When C6H6CdN4 (P-1) is calculated with r2SCAN+rVV10, the electron density-of-states effective mass is 9.4 m_0, the effective density of states in the conduction band at 300 K is 7.2e+20 cm^-3, the E_CB2 − E_CB1 is 0.00 eV, the valence band DOS mass is 14 m_0, the effective density of states at the valence band edge at 300 K is 1.4e+21 cm^-3 and the E(VB) − E(VB−1) is 0.18 eV.

When K2AtBr5 (P-1) is calculated with r2SCAN+rVV10, the electron density-of-states effective mass is 6.0 m_0, the effective density of states in the conduction band at 300 K is 3.7e+20 cm^-3, the E_CB2 − E_CB1 is 0.56 eV, the hole mass is 1.2 m_0, the valence band DOS mass is 5.8 m_0 and the effective density of states at the valence band edge at 300 K is 3.5e+20 cm^-3.

When BaU2O7 (barium diuranate) (I4_1/amd) is calculated with r2SCAN, the electron density-of-states effective mass is 24 m_0, the effective density of states in the conduction band at 300 K is 2.9e+21 cm^-3, the E_CB2 − E_CB1 is 0.00 eV, the hole mass is 6.6 m_0, the valence band DOS mass is 11 m_0 and the effective density of states at the valence band edge at 300 K is 9.2e+20 cm^-3.

We ran r2SCAN+U on Ca2CoTiO6 (P2_1/c) and found that its electron density-of-states effective mass is 3.0 m_0, its effective density of states in the conduction band at 300 K is 1.3e+20 cm^-3, its gap to the next-higher conduction band in the same spin channel is 0.00 eV, its hole mass is 7.8 m_0, its valence band DOS mass is 15 m_0 and its effective density of states at the valence band edge at 300 K is 1.5e+21 cm^-3.

When Co2Mn3Fe(PO4)6 (P1) is calculated with r2SCAN+U, the electron density-of-states effective mass is 1.6 m_0, the effective density of states in the conduction band at 300 K is 5.2e+19 cm^-3, the gap to the next-higher conduction band in the same spin channel is 0.38 eV, the E_CBM(opposite spin) − E_CBM is 0.37 eV, the hole mass is 3.6 m_0 and the valence band DOS mass is 2.7 m_0.

When CsTmZnS3 (Cmcm) is calculated with r2SCAN+rVV10, the electron density-of-states effective mass is 0.84 m_0, the effective density of states in the conduction band at 300 K is 1.9e+19 cm^-3, the E_CB2 − E_CB1 is 0.30 eV, the hole mass is 0.87 m_0, the valence band DOS mass is 1.5 m_0 and the effective density of states at the valence band edge at 300 K is 4.8e+19 cm^-3.

When Rb4CdPu3O12 (Im-3m) is calculated with r2SCAN, the electron density-of-states effective mass is 8.2 m_0, the effective density of states in the conduction band at 300 K is 5.9e+20 cm^-3, the gap to the next-higher conduction band in the same spin channel is 0.00 eV, the E_CBM(opposite spin) − E_CBM is 1.12 eV, the hole mass is 1.3 m_0 and the valence band DOS mass is 1.2 m_0.

When LiTlBi2O6 (R3) is calculated with r2SCAN, the electron density-of-states effective mass is 0.70 m_0, the effective density of states in the conduction band at 300 K is 1.5e+19 cm^-3, the E_CB2 − E_CB1 is 1.88 eV, the hole mass is 2.2 m_0, the valence band DOS mass is 8.4 m_0 and the effective density of states at the valence band edge at 300 K is 6.1e+20 cm^-3.

When EuYbH2Br2 (P4mm) is calculated with r2SCAN, the electron density-of-states effective mass is 0.29 m_0, the effective density of states in the conduction band at 300 K is 4e+18 cm^-3, the gap to the next-higher conduction band in the same spin channel is 0.42 eV, the E_CBM(opposite spin) − E_CBM is 0.08 eV, the separation of the two highest valence bands in the VBM spin channel is 0.00 eV and the ΔE to VB top of opposite spin is 0.02 eV.

We ran r2SCAN+U on MgNiVO(PO4)2 (Pnma) and found that its electron density-of-states effective mass is 11 m_0, its effective density of states in the conduction band at 300 K is 9.1e+20 cm^-3, its gap to the next-higher conduction band in the same spin channel is 0.00 eV, its hole mass is 12 m_0, its valence band DOS mass is 10 m_0 and its effective density of states at the valence band edge at 300 K is 8.3e+20 cm^-3.

We ran r2SCAN+rVV10 on C10H20Cl2CuN4O10 (P-1) and found that its electron density-of-states effective mass is 6.5 m_0, its effective density of states in the conduction band at 300 K is 4.1e+20 cm^-3, its gap to the next-higher conduction band in the same spin channel is 1.70 eV, its E_CBM(opposite spin) − E_CBM is 1.75 eV, its hole mass is 19 m_0 and its valence band DOS mass is 8.7 m_0.

We ran r2SCAN on K2Hf(PO4)2 (P-3) and found that its electron density-of-states effective mass is 0.63 m_0, its effective density of states in the conduction band at 300 K is 1.3e+19 cm^-3, its E_CB2 − E_CB1 is 0.39 eV, its hole mass is 12 m_0, its valence band DOS mass is 20 m_0 and its effective density of states at the valence band edge at 300 K is 2.3e+21 cm^-3.

We ran r2SCAN on monoclinic germanium oxide and found that its electron density-of-states effective mass is 0.26 m_0, its effective density of states in the conduction band at 300 K is 3.2e+18 cm^-3, its E_CB2 − E_CB1 is 3.51 eV, its hole mass is 3.0 m_0, its valence band DOS mass is 4.6 m_0 and its effective density of states at the valence band edge at 300 K is 2.4e+20 cm^-3.

When SrFeOSe (Pnma) is calculated with r2SCAN, the electron density-of-states effective mass is 3.9 m_0, the effective density of states in the conduction band at 300 K is 1.9e+20 cm^-3, the gap to the next-higher conduction band in the same spin channel is 0.00 eV, the hole mass is 12 m_0, the valence band DOS mass is 16 m_0 and the effective density of states at the valence band edge at 300 K is 1.6e+21 cm^-3.

When AgPuSe2 (P-42_1m) is calculated with r2SCAN+rVV10, the electron density-of-states effective mass is 5.0 m_0, the effective density of states in the conduction band at 300 K is 2.8e+20 cm^-3, the gap to the next-higher conduction band in the same spin channel is 0.00 eV, the E_CBM(opposite spin) − E_CBM is 0.60 eV, the hole mass is 1.3 m_0 and the valence band DOS mass is 2.2 m_0.

We ran r2SCAN+rVV10 on MgCrO4·5H2O (P-1) and found that its electron density-of-states effective mass is 14 m_0, its effective density of states in the conduction band at 300 K is 1.3e+21 cm^-3, its E_CB2 − E_CB1 is 0.01 eV, its hole mass is 25 m_0, its valence band DOS mass is 12 m_0 and its effective density of states at the valence band edge at 300 K is 1.1e+21 cm^-3.

When Pb2CdSnCl8 (P2/m) is calculated with r2SCAN+rVV10, the electron density-of-states effective mass is 1.4 m_0, the effective density of states in the conduction band at 300 K is 4e+19 cm^-3, the E_CB2 − E_CB1 is 0.53 eV, the hole mass is 1.7 m_0, the valence band DOS mass is 2.2 m_0 and the effective density of states at the valence band edge at 300 K is 8.3e+19 cm^-3.

We ran r2SCAN on BeCdGe2P4 (I-4) and found that its electron density-of-states effective mass is 0.48 m_0, its effective density of states in the conduction band at 300 K is 8.3e+18 cm^-3, its E_CB2 − E_CB1 is 0.11 eV, its hole mass is 0.38 m_0, its valence band DOS mass is 0.91 m_0 and its effective density of states at the valence band edge at 300 K is 2.2e+19 cm^-3.

When Ag2CrF7 (C2/c) is calculated with r2SCAN+U, the electron density-of-states effective mass is 9.2 m_0, the effective density of states in the conduction band at 300 K is 7e+20 cm^-3, the gap to the next-higher conduction band in the same spin channel is 0.00 eV, the E_CBM(opposite spin) − E_CBM is 2.64 eV, the hole mass is 3.3 m_0 and the valence band DOS mass is 3.5 m_0.

When BiInGeO5 (C2/c) is calculated with r2SCAN, the electron density-of-states effective mass is 2.6 m_0, the effective density of states in the conduction band at 300 K is 1e+20 cm^-3, the E_CB2 − E_CB1 is 1.05 eV, the hole mass is 2.7 m_0, the valence band DOS mass is 7.1 m_0 and the effective density of states at the valence band edge at 300 K is 4.7e+20 cm^-3.

We ran r2SCAN+rVV10 on ZnC8O4F4·4H2O (P-1) and found that its electron density-of-states effective mass is 5.7 m_0, its effective density of states in the conduction band at 300 K is 3.4e+20 cm^-3, its E_CB2 − E_CB1 is 1.42 eV, its hole mass is 15 m_0, its valence band DOS mass is 11 m_0 and its effective density of states at the valence band edge at 300 K is 9.4e+20 cm^-3.

When SrTc2F11 (I4/mcm) is calculated with r2SCAN, the electron density-of-states effective mass is 19 m_0, the effective density of states in the conduction band at 300 K is 2.1e+21 cm^-3, the gap to the next-higher conduction band in the same spin channel is 0.02 eV, the valence band DOS mass is 17 m_0, the effective density of states at the valence band edge at 300 K is 1.8e+21 cm^-3 and the separation of the two highest valence bands in the VBM spin channel is 0.00 eV.

We ran r2SCAN on InGaF4 (C2/m) and found that its electron density-of-states effective mass is 0.79 m_0, its effective density of states in the conduction band at 300 K is 1.8e+19 cm^-3, its E_CB2 − E_CB1 is 0.78 eV, its hole mass is 2.6 m_0, its valence band DOS mass is 4.9 m_0 and its effective density of states at the valence band edge at 300 K is 2.7e+20 cm^-3.

We ran r2SCAN+rVV10 on NaCaHgSb (F-43m) and found that its electron density-of-states effective mass is 0.58 m_0, its effective density of states in the conduction band at 300 K is 1.1e+19 cm^-3, its E_CB2 − E_CB1 is 0.35 eV, its hole mass is 0.19 m_0, its valence band DOS mass is 0.71 m_0 and its effective density of states at the valence band edge at 300 K is 1.5e+19 cm^-3.